First-principles data

Formula  Space group  Case  Theory  Remark  CBM depth below vacuum [eV]  experimental value
Bi2In2As3Br3  -  two-dimensional (2D) nanosheet  DFT-r2SCAN  doubtful  4.91  -
4H-PbI2  P63mc  sheet, 3 layers  HSE06@PBE  -  3.60  -
LiBeP  #129  (1 0 0) face, 3.6 Å thick layer  DFT-PBE  -  2.27  -
As2S3 (arsenic(III) sulfide)  #14  two-dimensional (2D) nanosheet, 2 monolayers  PBEsol+D3(BJ)  -  4.06  -
ordered Cd0.5Zn0.5Se0.5Te0.5  #160  (11-20) face, 4.3 Å thick layer  DFT-HSE06  -  3.10  -
SnSSe  #6  two-dimensional (2D) nanosheet, 2 monolayers  PBE+D3(BJ)  doubtful  5.07  -
rutile hafnia  #136  (1 0 0) face, 4.8 Å thick layer  DFT-PBE  -  3.05  HfO2 (phase not stated): electron affinity = 2.7 eV
ordered In0.5Ga0.5S0.5Se0.5  #160  two-dimensional (2D) nanosheet, 4 monolayers  PBE+D3  doubtful  4.77  -
AlBNP  #156  (11-20) face, 9.5 Å thick layer  DFT-r2SCAN  -  3.22  -
Ga3PAs2  Imm2  (010) surface, 11.8 Å film  DFT-PBEsol  -  4.11  -
BiSb3Se2Te4  -  two-dimensional (2D) nanosheet  DFT-PBE  -  4.46  -
Na2MnCl4  #55  (0 1 0) face, 11.7 Å thick layer  revPBE  -  3.07  -